Computed values

- orthorhombic Hf0.5Zr0.5O2(100) on amorphous Al2O3, Zr atom (bonded to 6 O at 2.06 to 2.22 Å; 2.2 Å from the defect's centre; 1.4 Å into the orthorhombic Hf0.5Zr0.5O2 from the interface) at an O vacancy (charge 0; at the interface) in a stack: hybrid DFT (HSE06) (remark: one small model of the interface; the alloy is an ordered stand-in) q_IAO(Zr) in the ground state 1.42 e
- ZrO2 on Al2O3 (both amorphous), Zr atom (bonded to 7 O at 2.12 to 2.36 Å; 1.9 Å from the defect's centre; 2.6 Å into the amorphous ZrO2 from the interface) at an O vacancy (charge 0; 4.2 Å into the amorphous ZrO2 from the interface) in a stack: hybrid DFT (HSE06) (remark: one small model of the interface; includes a wider rearrangement of the stack) q_IAO(Zr) in the ground state 1.33 e